Computed values

CuS2 [Pnnm], (010) top surface, current in that plane and perpendicular to [001], single crystal with fully diffuse surfaces; r2SCAN + a Boltzmann size-effect model (remark: not checked against measurements; its bulk resistivity comes from a calculation that missed its lab check); 295 K resistivity of a square nanowire, 5 nm × 5 nm cross-section 33.7 uOhm cm; 295 K resistivity of a square nanowire, 10 nm × 10 nm cross-section 25.1 uOhm cm; 295 K resistivity of a square nanowire, 20 nm × 20 nm cross-section 20.8 uOhm cm
perovskite SrHfO3:Mg,Nb (1 Mg_Hf + 2 Nb_Hf per 8 f.u.), lowest arrangement found, stress-free, space group P-1, pseudocubic axes a ≤ b ≤ c, single domain at 0 K and fixed strain; r2SCAN+rVV10 with PBEsol's Born charges and ε∞ (remark: not checked against measurements); a-axis relative permittivity between −1 and +1 MV/cm 37.1; dielectric polarisation induced along a by a 1 MV cm⁻¹ field 3.20 μC/cm²; energy stored per unit volume at 1 MV/cm in the a direction 1.59 J/cm³
low-density amorphous InGaZnO4 (4.75 g/cm³) with an O vacancy; hybrid DFT (HSE06) (remark: a learned potential made the glass; probably too shallow; leaves out levels buried in the valence band); site-to-site standard deviation of the filled Kohn-Sham defect level, q = 0 0.42 eV
a free-standing (001) film of 6 cation layers cut from antipolar orthorhombic (Pbca) Hf0.5Zr0.5O2, indexed on a 10.0 × 5.2 × 5.1 Å cell, Hf and Zr in alternate planes, with 5 H2O taken up on each face per 53 Å² cell; r2SCAN+rVV10 (remark: not checked against measurements); mean QTAIM charge of the cations in cation plane 1 from the surface (top and bottom averaged) 2.69 e; mean QTAIM charge of the cations in cation plane 2 from the surface (top and bottom averaged) 2.67 e; mean QTAIM charge of the cations in cation plane 3 from the surface (top and bottom averaged) 2.67 e
second TS of NH3-promoted hydrolytic Si–N bond scission in aqueous Si(OH)3-NH2 (a molecular model of silicon nitride), 3 further explicit waters, etchant at 1 mol/L, associative path; at this point: H transfer; ωB97M-V/SMD//B3LYP-D4; Si(central)–N(leaving) Wiberg index 0.38; IAO charge on the central Si atom 1.83 e; IAO charge q(N) of the leaving atom -0.76 e
isolated neutral Sc–Hg atom pair, lowest state found, referenced to the free atoms; scalar-relativistic PBE0 (remark: not checked against measurements); two-body interaction energy at 0.7 Å separation 729.3 eV; two-body interaction energy at 0.8 Å separation 433.0 eV; two-body interaction energy at 0.9 Å separation 267.5 eV; two-body interaction energy at 1 Å separation 170.7 eV; two-body interaction energy at 1.1 Å separation 111.5 eV; two-body interaction energy at 1.2 Å separation 74.13 eV
splitting of adsorbed cyclo[CH(SiI)CHCHCHCH] into adsorbed Cp and adsorbed SiI on the Si-terminated (10-12) facet of NbSi2; harmonic transition-state theory on RPBE//rev-vdW-DF2 (remark: a pose with a barely broken bond is lower; the barrier may be too low, as DFT didn't follow the whole path); log10 of the reverse rate constant in s⁻¹ at 300 °C, per site at unit coverages 4.8
reactant complex of the gas-phase insertion MoH2Cp2 + SiF2 → MoH(SiHF2)Cp2, singlet state; ωB97X-D3(BJ); molar entropy at 298 K and 1 bar referenced to the isolated reactants -153.4 J/(mol K); net charge of the first reactant fragment from Hirshfeld population analysis 0.29 e
amorphous In-Ga-Zn-O (In:Ga:Zn = 3:1:2), H atom (neighbours Zn at 1.71 Å (which has 4 O), In at 1.88 Å (4 O); nearest O at 2.55 and 2.59 Å) at interstitial H (charge -1; as H on metal; nearest metals Zn at 1.7 Å, In at 1.9 Å, In at 2.8 Å, Zn at 3.0 Å and Zn at 3.2 Å); HSE06 on r2SCAN geometries (remark: such values missed their lab check, which had only other elements; a learned potential made the glass; usually not the lowest form at this charge; includes a lasting rearrangement of the glass); ²H QCC (C_Q) 0.053 MHz; EFG tensor asymmetry 0.56
carbon-depositing step COH* → OH* + C* on the (110) face of tungsten; RPBE//rev-vdW-DF2 (remark: not checked against measurements); ΔrE for separately adsorbed species -0.87 eV
stepped Si(001)-(2×1) with nonrebonded SB steps, H-terminated except at the reaction site, reaction SiCl4(g) → SiCl3* + Cl* (dissociative adsorption) at two neighbouring atoms of a step's edge (bare Si and bare Si), lateral cell area of 4.73 nm²; r2SCAN+rVV10; d(Si–Si) at the TS (bond formed) 3.08 Å; d(Cl–Si) at the TS (bond formed) 3.58 Å; TS bond length of the Si–Cl bond that is cleaved 2.09 Å; lower bound on the imaginary vibrational wavenumber of the transition state 130 cm-1
TaFeP [Pnma], r2SCAN structure, axes b < a < c; LAK; ρ₀λ product along a (constant mean free path approximation) 50.2 ×10⁻¹⁶ Ω m²; (ρ₀λ)_b, constant mean free path 29.8 ×10⁻¹⁶ Ω m²; ρ₀λ product along c (constant mean free path approximation) 38.3 ×10⁻¹⁶ Ω m²; ρλ product (constant mean free path, from the direction-averaged conductivity) 37.7 ×10⁻¹⁶ Ω m²
amorphous InZnO_x (In/Zn = 2/1), O atom (bonded to 3 In and 1 Zn; 2.62 Å from the defect) at interstitial H (charge -1; as H on metal; nearest metals Zn at 1.7 Å, In at 2.0 Å, Zn at 2.7 Å, In at 2.8 Å and In at 3.2 Å); DFT (r2SCAN) (remark: not checked against measurements; a learned potential made the glass; usually not the lowest form at this charge; without the cell's charged background, about 0.2 eV higher per unit of positive charge; with the core hole its sign may differ); ΔEB(O 1s, initial state) with respect to the pristine-film O average -0.18 eV; O 1s binding energy shift in the initial-state approximation, relative to the same atom without the defect -0.03 eV
Mo [Im-3m], interstitial phosphorus (P_i), in equilibrium with PH3 and H2 at 1 bar each, compound phases excluded; PBEsol on rescaled r2SCAN geometries (remark: not checked against measurements); base-10 logarithm of the solid solubility of phosphorus at 100 °C in atoms per matrix atom -48.8; base-10 logarithm of the solid solubility of phosphorus at 400 °C in atoms per matrix atom -26.7; base-10 logarithm of the solid solubility of phosphorus at 800 °C in atoms per matrix atom -16.3
bare CoSi2(111), ending in a Si-Co-Si trilayer, Cl atom (in Cl3Ta; bonded to Ta, and to Si of the surface) of reacted TaCl5 (split into Cl3Ta (on Co and Si), Cl (on Si) and Cl (on Co and Si)), coverage 0.91 per nm²; RPBE ΔSCF on r2SCAN+rVV10 geometries (remark: its lab check passed, but had no case like this; other products may be lower); Cl 2p3/2 binding energy (referenced to the Fermi level, calibrated to one measured line) 198.65 eV
reaction Me-amd* → CH3CNCH3* + CH3N* on Ni/Si-terminated NiSi(111), Me-amd: N,N'-dimethylacetamidinate; optB88-vdW//rev-vdW-DF2 (remark: not checked against measurements); ΔrE for separately adsorbed species -0.49 eV
beta-Si3N4 [P63/m], oxygen incorporated on the nitrogen sublattice (O_N), N site type: 3 × Si at mean 1.74 Å, spin polarization 1 μB at q = -2 and 0 μB at q = -3, metastable minimum used for q = -2; DD-r2SCAN (remark: it has rearranged away from the named sites; one charge is never the lowest (negative U); such values missed their lab check); free-to-bound emission linewidth at 0 K (electron capture in charge state -2) 0.62 eV; FWHM at 0 K of the luminescence from hole capture by a centre of charge -3 0.62 eV
bare Ge(100), with buckled dimers (p(2×2)), surface Ge atom (bonded to 3 Ge, and to S of the adsorbate; 0.6 Å below the adsorbate-free surface's top heavy atom) beside intact adsorbed EtSH, coverage 0.78 per nm²; r2SCAN+rVV10; d_min(Ge–Ge) 2.47 Å; longest Ge–Ge bond length 2.57 Å; length of the Ge-S bond to the adsorbed species 2.45 Å
amorphous HfO2 with 6.7 OH per nm², (cyclopentadienyl)tris(dimethylamido)hafnium adsorbed on a full inhibitor layer of hexanethiol (bound by HexSH + OH* → C6H13S* + H2O; 4.2 per nm²), less one molecule per cell,, 1.19 nm² cell; rev-vdW-DF2//r2SCAN+rVV10 (remark: not checked against measurements; one patch of a glass that a learned potential made; the reference layer relaxed to a lower form); molecular ΔE_ads (negative for binding) -0.84 eV
wurtzite GaN [P63mc], gold incorporated on the gallium sublattice (Au_Ga), spin magnetic moments of 1 and 0 μB in charge states -1 and -2, respectively; DD-r2SCAN + one-dimensional multiphonon theory with HSE06 coupling (remark: depends on where the coupling is taken; such values missed their lab check badly, and real capture can be far faster); direct MPE electron capture cross section at 300 K (initial charge -1) 1.6e-18 cm²
gas-phase dissociative electron attachment e⁻ + Se(SiMe3)F → SeF + SiMe3⁻; B2GP-PLYP-D3(BJ)//ωB97X-D3(BJ) (remark: not checked against measurements); 0 K thermochemical threshold energy 2.56 eV
the reaction Ta(N(CH3)2)2(NH2)* → Ta(N(CH3)2)2(NH)* + H* on N-terminated ε-TaN(10-11); harmonic transition-state theory on r2SCAN+rVV10//rev-vdW-DF2 (remark: the same calculation in rev-vdW-DF2 missed its lab check on barriers); base-10 logarithm of the forward reaction rate constant in s⁻¹ at 200 °C 5.8; base-10 logarithm of the forward reaction rate constant in s⁻¹ at 300 °C 7.0; base-10 logarithm of the forward reaction rate constant in s⁻¹ at 400 °C 7.9; log10 of the reverse rate constant in s⁻¹ at 300 °C, per site at unit coverages -9.7
CH3CHC on Si-terminated HfSi(210) (b < c < a setting); optB88-vdW//rev-vdW-DF2 (remark: the same calculation in rev-vdW-DF2 missed its lab check); formation energy relative to CH4(g) and H2(g) 2.47 eV
MgO [Fm-3m], aluminum incorporated on the magnesium sublattice (Al_Mg), [defect] = 1×10²⁰ cm⁻³, q = +1, ignoring scattering from mobile carriers; PBEsol (partly with r2SCAN force constants) + T-matrix and Boltzmann transport (remark: the same calculation in r2SCAN missed its lab check on dopants that give free carriers; the defect's scattering is probably a little low); κ_lat at 300 K with the defect modeled as a pure force-constant perturbation 49.5 W/m·K
polar orthorhombic (Pca21) HfO2 with Si on 6.25% of the cation sites, (001) film at -3% biaxial strain, one quasi-random Hf30Si2O64 cell, uniform polarization reversal with oxygen crossing the cation planes, through Pbcm; r2SCAN+rVV10 (remark: not checked against measurements); ferroelectric switching energy barrier 143.3 meV per formula unit; energy of the switched state referenced to the as-built state, dopants staying on the same sites 0.3 meV per formula unit; spontaneous polarisation along c, taken as half the switched charge 73.2 μC/cm²
amorphous In-Ga-Zn-O (In:Ga:Zn = 1:1:2), O atom (bonded to 2 In, 1 Ga and 1 Zn; 3.87 Å from the defect) at an O vacancy holding one H (charge +1; as H on metal; the missing O was bonded to 3 In and 1 Zn; nearest metals Zn at 1.9 Å, In at 2.2 Å, In at 2.3 Å, In at 2.7 Å and Zn at 3.6 Å); HSE06 on r2SCAN geometries (remark: such values missed their lab check; a learned potential made the glass; includes a lasting rearrangement of the glass; the sign means little, as η is near 1); ¹⁷O C_Q 2.66 MHz
[Co(H2O)6]²⁺ + C4H13N3 = [Co(C4H13N3)(H2O)3]²⁺ + 3 H2O (aqueous), ligand, in any protonation state: diethylenetriamine; r2SCAN-D4/SMD//B3LYP-D4 with 12 explicit outer waters (remark: the same calculation in ωB97M-V/SMD missed its lab check; the method's mean absolute error on like measurements is 1.9 log units); decadic logarithm of the complexation constant at 25 °C 12.9
the aqueous cleavage of the Si-Si bond of SiH-Si under the dimer of a nine-atom cage cut from Si(100) and capped with H (a cluster model of silicon) by water, 3 further explicit waters, in pure water, direct path with no adduct; ωB97M-V/C-PCM//B3LYP-D4 (remark: this method missed its lab check; the change with temperature is unreliable); base-10 logarithm of the per-bond Eyring rate (s⁻¹) in neat water at 80 °C -9.5; base-10 logarithm of the per-bond Eyring rate (s⁻¹) in neat water at 160 °C -7.0
the gas-phase reaction AlH2(EtCp) → AlH(EtCp) + H; a collision-limit estimate on r2SCAN-D4//PBE0-D3(BJ) with Lindemann falloff (remark: not checked against measurements); log₁₀ kub (s⁻¹), upper bound at T = 300 °C and p(N2) = 100 Pa -12.5
Mo(C6H6)2 adsorbed on amorphous SiO2 with 4.1 OH per nm², coverage 0.69 per nm², intact; RPBE-D3//r2SCAN+rVV10 (remark: the same calculation in r2SCAN+rVV10 missed its lab check; one small patch, and a learned potential made the glass; the surface is metastable, as it has a lower form); adsorption energy, defined as E(adsorbate/surface) − E(surface) − E(free adsorbate) -1.05 eV
the gas-phase reaction La(OiPr)3 + NH3 → La(NH2)(OiPr)2 + iPrOH; transition-state theory on CCSD(T)//PBE0-D3(BJ) (remark: not checked against measurements; the saddle lies below the separated products; the reactants first form a complex; the barrier from the reactants' complex may be much higher); base-10 logarithm of the per-molecule reaction rate in s⁻¹ at 200 °C and p(co-reactant) = 100 Pa -0.9; base-10 logarithm of the per-molecule reaction rate in s⁻¹ at 300 °C and p(co-reactant) = 100 Pa 0.9; base-10 logarithm of the per-molecule reaction rate in s⁻¹ at 400 °C and p(co-reactant) = 100 Pa 2.2
the reaction NCCN* → CCN* + N* on Ru(0001); RPBE//rev-vdW-DF2; activation energy from the adsorbed reactant 0.48 eV